Computed values

| Crystal | Symmetry | Functional | Result |
|---|---|---|---|
| La2Pd4ZnSn3 | P-4m2 | DFT (r2SCAN) | plasma energy 3.92 eV; root-mean-square Fermi velocity 4.84 ×10⁵ m/s; ρ0 × λ 16.9 ×10⁻¹⁶ Ω m²; smallest principal plasma frequency 3.33 eV; maximum plasma frequency 4.18 eV; ρ × λ (best axis) 14.4 ×10⁻¹⁶ Ω m² |
| triclinic SrBi₅O₉ | P1, No. 1 | r2SCAN+rVV10 | plasma energy 1.48 eV; root-mean-square Fermi velocity 5.54 ×10⁵ m/s; ρ0 × λ 124 ×10⁻¹⁶ Ω m²; smallest principal plasma frequency 0.06 eV; maximum plasma frequency 2.52 eV; ρ × λ (best axis) 42.5 ×10⁻¹⁶ Ω m² |
| trigonal ScHfSnC | P-3m1, No. 164 | DFT (r2SCAN) | plasma energy 4.11 eV; root-mean-square Fermi velocity 5.23 ×10⁵ m/s; ρ0 × λ 18.3 ×10⁻¹⁶ Ω m²; smallest principal plasma frequency 1.80 eV; maximum plasma frequency 4.87 eV; ρ × λ (best axis) 13.5 ×10⁻¹⁶ Ω m² |
| hexagonal La₂NiPtP₂ | P-6m2, No. 187 | DFT (r2SCAN) | plasma energy 2.85 eV; root-mean-square Fermi velocity 4.47 ×10⁵ m/s; ρ0 × λ 28.1 ×10⁻¹⁶ Ω m²; smallest principal plasma frequency 1.75 eV; maximum plasma frequency 3.26 eV; ρ × λ (best axis) 22.2 ×10⁻¹⁶ Ω m² |
| tetragonal MgZnGa₆ | P4/mmm, No. 123 | DFT (r2SCAN) | plasma energy 6.63 eV; root-mean-square Fermi velocity 10.7 ×10⁵ m/s; ρ0 × λ 12.6 ×10⁻¹⁶ Ω m²; smallest principal plasma frequency 5.69 eV; maximum plasma frequency 7.06 eV; ρ × λ (best axis) 11.5 ×10⁻¹⁶ Ω m² |
| cubic RuRhAlSi | F-43m, No. 216 | DFT (r2SCAN) | plasma energy 4.11 eV; root-mean-square Fermi velocity 5.39 ×10⁵ m/s; ρ0 × λ 20.4 ×10⁻¹⁶ Ω m² |
| orthorhombic Ba₃Au₈ | Immm, No. 71 | DFT (r2SCAN) | plasma energy 3.31 eV; root-mean-square Fermi velocity 6.39 ×10⁵ m/s; ρ0 × λ 30.9 ×10⁻¹⁶ Ω m²; smallest principal plasma frequency 2.43 eV; maximum plasma frequency 4.07 eV; ρ × λ (best axis) 21.5 ×10⁻¹⁶ Ω m² |
| tetragonal Zr₂FeCo | P4/mmm, No. 123 | DFT (r2SCAN) | plasma energy 5.06 eV; root-mean-square Fermi velocity 5.63 ×10⁵ m/s; ρ0 × λ 11.2 ×10⁻¹⁶ Ω m²; smallest principal plasma frequency 5.03 eV; maximum plasma frequency 5.13 eV; ρ × λ (best axis) 10.9 ×10⁻¹⁶ Ω m² |
| rhombohedral Sr₃Ag₂ | R-3, No. 148 | DFT (r2SCAN) | plasma energy 2.48 eV; root-mean-square Fermi velocity 3.67 ×10⁵ m/s; ρ0 × λ 31.3 ×10⁻¹⁶ Ω m²; smallest principal plasma frequency 2.28 eV; maximum plasma frequency 2.84 eV; ρ × λ (best axis) 25.6 ×10⁻¹⁶ Ω m² |
| orthorhombic CaY₂Zn₂ | Cmcm, No. 63 | DFT (r2SCAN) | plasma energy 2.94 eV; root-mean-square Fermi velocity 3.52 ×10⁵ m/s; ρ0 × λ 21.6 ×10⁻¹⁶ Ω m²; smallest principal plasma frequency 1.88 eV; maximum plasma frequency 3.89 eV; ρ × λ (best axis) 14.1 ×10⁻¹⁶ Ω m² |
| tetragonal PuRhIrGe₂ | I-4m2, No. 119 | DFT (r2SCAN) | plasma energy 3.12 eV; root-mean-square Fermi velocity 3.61 ×10⁵ m/s; ρ0 × λ 23.2 ×10⁻¹⁶ Ω m²; smallest principal plasma frequency 2.66 eV; maximum plasma frequency 3.89 eV; ρ × λ (best axis) 17.3 ×10⁻¹⁶ Ω m² |
| monoclinic Y₆As₅Te | C2/m, No. 12 | r2SCAN+rVV10 | plasma energy 3.19 eV; root-mean-square Fermi velocity 7.54 ×10⁵ m/s; ρ0 × λ 36.9 ×10⁻¹⁶ Ω m²; smallest principal plasma frequency 3.11 eV; maximum plasma frequency 3.31 eV; ρ × λ (best axis) 33.6 ×10⁻¹⁶ Ω m² |
| SrPd8Cu4 | I4/mmm | DFT (r2SCAN) | plasma energy 3.56 eV; root-mean-square Fermi velocity 3.63 ×10⁵ m/s; ρ0 × λ 16.2 ×10⁻¹⁶ Ω m²; smallest principal plasma frequency 3.54 eV; maximum plasma frequency 3.60 eV; ρ × λ (best axis) 14.5 ×10⁻¹⁶ Ω m² |
| tetragonal HfRh₂Pd | P4/mmm, No. 123 | DFT (r2SCAN) | plasma energy 5.37 eV; root-mean-square Fermi velocity 4.52 ×10⁵ m/s; ρ0 × λ 8.28 ×10⁻¹⁶ Ω m²; smallest principal plasma frequency 5.16 eV; maximum plasma frequency 5.47 eV; ρ × λ (best axis) 7.89 ×10⁻¹⁶ Ω m² |
| tetragonal PdPtSb | P4/nmm, No. 129 | DFT (r2SCAN) | plasma energy 4.91 eV; root-mean-square Fermi velocity 4.97 ×10⁵ m/s; ρ0 × λ 10.9 ×10⁻¹⁶ Ω m²; smallest principal plasma frequency 4.90 eV; maximum plasma frequency 4.93 eV; ρ × λ (best axis) 10.0 ×10⁻¹⁶ Ω m² |
| hexagonal CaPt₂Si | P6₂22, No. 180 | DFT (r2SCAN) | plasma energy 2.54 eV; root-mean-square Fermi velocity 3.55 ×10⁵ m/s; ρ0 × λ 30.0 ×10⁻¹⁶ Ω m²; smallest principal plasma frequency 2.50 eV; maximum plasma frequency 2.62 eV; ρ × λ (best axis) 24.8 ×10⁻¹⁶ Ω m² |
| rhombohedral ScTiP₂ | R-3m, No. 166 | DFT (r2SCAN) | plasma energy 4.47 eV; root-mean-square Fermi velocity 4.88 ×10⁵ m/s; ρ0 × λ 12.8 ×10⁻¹⁶ Ω m²; smallest principal plasma frequency 4.38 eV; maximum plasma frequency 4.52 eV; ρ × λ (best axis) 12.7 ×10⁻¹⁶ Ω m² |
| TaNbAl6 | P4/mmm | DFT (r2SCAN) | plasma energy 1.71 eV; root-mean-square Fermi velocity 3.28 ×10⁵ m/s; ρ0 × λ 69.1 ×10⁻¹⁶ Ω m²; smallest principal plasma frequency 1.64 eV; maximum plasma frequency 1.83 eV; ρ × λ (best axis) 57.1 ×10⁻¹⁶ Ω m² |
| AuCu3-type MgPd₃ | - | DFT (r2SCAN) | plasma energy 5.98 eV; root-mean-square Fermi velocity 4.78 ×10⁵ m/s; ρ0 × λ 8.32 ×10⁻¹⁶ Ω m² |
| orthorhombic Ca₂LaAg₄ | Immm, No. 71 | DFT (r2SCAN) | plasma energy 3.97 eV; root-mean-square Fermi velocity 5.21 ×10⁵ m/s; ρ0 × λ 17.6 ×10⁻¹⁶ Ω m²; smallest principal plasma frequency 3.39 eV; maximum plasma frequency 4.27 eV; ρ × λ (best axis) 14.9 ×10⁻¹⁶ Ω m² |
| rhombohedral Fe₂Ir₃ | R-3m, No. 166 | DFT (r2SCAN) | plasma energy 5.96 eV; root-mean-square Fermi velocity 4.60 ×10⁵ m/s; ρ0 × λ 7.25 ×10⁻¹⁶ Ω m²; smallest principal plasma frequency 2.94 eV; maximum plasma frequency 6.99 eV; ρ × λ (best axis) 5.59 ×10⁻¹⁶ Ω m² |
| tetragonal Y₂RhAu₃Al₄ | P-4m2, No. 115 | DFT (r2SCAN) | plasma energy 4.35 eV; root-mean-square Fermi velocity 4.77 ×10⁵ m/s; ρ0 × λ 13.6 ×10⁻¹⁶ Ω m²; smallest principal plasma frequency 3.20 eV; maximum plasma frequency 4.82 eV; ρ × λ (best axis) 10.8 ×10⁻¹⁶ Ω m² |
| tetragonal Sc₂AgGa₂ | P4/mbm, No. 127 | DFT (r2SCAN) | plasma energy 3.62 eV; root-mean-square Fermi velocity 3.96 ×10⁵ m/s; ρ0 × λ 15.7 ×10⁻¹⁶ Ω m²; smallest principal plasma frequency 3.45 eV; maximum plasma frequency 3.95 eV; ρ × λ (best axis) 12.5 ×10⁻¹⁶ Ω m² |
| orthorhombic PtZn₂Al | Pmmn, No. 59 | DFT (r2SCAN) | plasma energy 6.50 eV; root-mean-square Fermi velocity 9.71 ×10⁵ m/s; ρ0 × λ 11.7 ×10⁻¹⁶ Ω m²; smallest principal plasma frequency 5.59 eV; maximum plasma frequency 7.35 eV; ρ × λ (best axis) 9.66 ×10⁻¹⁶ Ω m² |
| Mg8Pt2Au | C2/m | DFT (r2SCAN) | plasma energy 5.97 eV; root-mean-square Fermi velocity 8.74 ×10⁵ m/s; ρ0 × λ 12.7 ×10⁻¹⁶ Ω m²; smallest principal plasma frequency 5.30 eV; maximum plasma frequency 6.35 eV; ρ × λ (best axis) 11.3 ×10⁻¹⁶ Ω m² |
| Sc6C2AsS3 | C2/m | DFT (r2SCAN) | plasma energy 3.14 eV; root-mean-square Fermi velocity 5.81 ×10⁵ m/s; ρ0 × λ 29.8 ×10⁻¹⁶ Ω m²; smallest principal plasma frequency 2.68 eV; maximum plasma frequency 3.54 eV; ρ × λ (best axis) 24.1 ×10⁻¹⁶ Ω m² |
| orthorhombic Ca₂Rh₃P₃ | Pmmn, No. 59 | DFT (r2SCAN) | plasma energy 2.90 eV; root-mean-square Fermi velocity 4.34 ×10⁵ m/s; ρ0 × λ 26.6 ×10⁻¹⁶ Ω m²; smallest principal plasma frequency 2.69 eV; maximum plasma frequency 3.22 eV; ρ × λ (best axis) 22.9 ×10⁻¹⁶ Ω m² |
| monoclinic Y₃Ag₄Al₂ | C2/m, No. 12 | DFT (r2SCAN) | plasma energy 3.76 eV; root-mean-square Fermi velocity 4.46 ×10⁵ m/s; ρ0 × λ 16.7 ×10⁻¹⁶ Ω m²; smallest principal plasma frequency 3.21 eV; maximum plasma frequency 4.30 eV; ρ × λ (best axis) 13.4 ×10⁻¹⁶ Ω m² |
| rhombohedral BaAgZn₂ | R3m, No. 160 | DFT (r2SCAN) | plasma energy 5.03 eV; root-mean-square Fermi velocity 7.04 ×10⁵ m/s; ρ0 × λ 15.5 ×10⁻¹⁶ Ω m²; smallest principal plasma frequency 2.61 eV; maximum plasma frequency 5.88 eV; ρ × λ (best axis) 11.9 ×10⁻¹⁶ Ω m² |
| Y3Cu2Ge4 | C2/m | DFT (r2SCAN) | plasma energy 3.09 eV; root-mean-square Fermi velocity 4.29 ×10⁵ m/s; ρ0 × λ 25.1 ×10⁻¹⁶ Ω m²; smallest principal plasma frequency 2.20 eV; maximum plasma frequency 3.71 eV; ρ × λ (best axis) 19.0 ×10⁻¹⁶ Ω m² |
| Ta4C2N | R-3m | DFT (r2SCAN) | plasma energy 4.85 eV; root-mean-square Fermi velocity 6.21 ×10⁵ m/s; ρ0 × λ 13.6 ×10⁻¹⁶ Ω m²; smallest principal plasma frequency 3.16 eV; maximum plasma frequency 5.51 eV; ρ × λ (best axis) 10.7 ×10⁻¹⁶ Ω m² |
| SrCu4Bi | F-43m | DFT (r2SCAN) | plasma energy 3.86 eV; root-mean-square Fermi velocity 6.42 ×10⁵ m/s; ρ0 × λ 21.6 ×10⁻¹⁶ Ω m² |